a-SiO2 with a surface OH coverage of 4.1 per nm², reaction [C5H13O2Si]* + Ru(dmbd)(CO)3 → [C5H13O2Si]Ru(dmbd)(CO)2* + CO (Ru(dmbd)(CO)3 = tricarbonyl(2,3-dimethylbutadiene)ruthenium) at a full inhibitor layer of trimethoxy(propyl)silane (bound by Si(nPr)(OMe)3 + H* → SiC5H13O2* + CH4O; 2.8 per nm²), less one molecule per cell,, 1.45 nm² supercell by r2SCAN+rVV10 (remark: an unconfirmed saddle; one patch of a glass that a learned potential made; the slab has a lower form) => r‡(Ru–O) for the reacting atoms 2.66 angstrom, r‡(Ru–C) for the reacting atoms 2.60 angstrom
hcp osmium, (10-10) surface orientation, in-plane transport direction orthogonal to [-12-10], no grain boundaries, purely diffuse surface scattering by r2SCAN + a Boltzmann size-effect model => 295 K resistivity of a 5 nm-thick film 8.06 μΩ·cm, 295 K resistivity of a 10 nm-thick film 6.95 μΩ·cm, 295 K resistivity of a 20 nm-thick film 6.33 μΩ·cm
loss of one H atom from adsorbed CH2NH to the Co(0001) surface, leaving CH2N* and H* by rev-vdW-DF2 => stretched N-H bond length in the TS geometry (bond breaking) 1.41 angstrom, absolute value of the transition-state imaginary frequency, frozen slab 1061 cm-1, net atomic Bader charges summed over the adsorbate in the transition state -0.56 e, zero-point energy contribution to the forward activation barrier -0.14 eV
Sb substituting for one Sc atom at a depth of 0.2 Å in Al/Sc-terminated Al3Sc(111), optimized geometry has Sb off its nominal site by RPBE on rescaled rev-vdW-DF2 geometries (remark: the same calculation in rev-vdW-DF2 missed its lab check on pure metals) => ΔE_sub (Sb from SbH3(g) − 3/2 H2(g), Sc to Sc(s)) 0.44 eV, segregation energy E_seg with respect to the same type of site at a depth of 4.9 Å (negative if this site is favoured) -2.11 eV
bixbyite In2O3 in Ia-3, Fe on In's site, charge +2, spin 3/2, on the In site with 6 O at a mean 2.18 Å, about S6 symmetry, nucleus: Fe with 6 O at 1.91 Å, part of the defect and with the most spin by r2SCAN on HSE06 geometries => spin-up minus spin-down electron count in the atom's Voronoi cell 2.796 electrons
monoclinic hafnium oxide in #14, point defect Al_Hf, defects of charge +1 at 1×10²⁰ cm⁻³, no scattering by free electrons or holes, mean over crystal directions by r2SCAN + T-matrix and Boltzmann transport (remark: this method missed its lab check on dopants that give free carriers; the defect's scattering is probably a little low; the host's anharmonic force constants fit less well than usual) => drop in κ_lat at T = 300 K 29 %, defect contribution to the thermal resistivity at 300 K 32 m K/kW
gas-phase reaction GaMe2(hfac) → GaMe2 + hfac, hfac: hexafluoroacetylacetonato by a collision-limit estimate on r2SCAN-D4//PBE0-D3(BJ) (remark: not checked against measurements) => upper bound on log10(k∞/s⁻¹) at 200 °C -30.9, upper bound on log10(k∞/s⁻¹) at 300 °C -21.9, upper bound on log10(k∞/s⁻¹) at 400 °C -15.5
bare TiN(100) versus amorphous SiO2 with 4.1 OH per nm², initial uptake of trimethylaluminium with no inhibitor, precursor at 10 Pa by transition-state theory on optB88-vdW//r2SCAN+rVV10 (no better than guessing on published processes) (remark: r2SCAN+rVV10 missed its lab check on sticking probabilities; first steps on ideal surfaces, not a film's selectivity; one patch of a glass that a learned potential made; the slab has a lower form; this approach missed its lab check on selectivity; uptake on TiN(100) may be too high) => log10 of the uptake rate on TiN(100) over that on SiO2 at 150 °C 0.0